LiCsGe$_2$ (space group Imm2); DFT (PBEsol); E$_f$: 0.16 eV atom⁻¹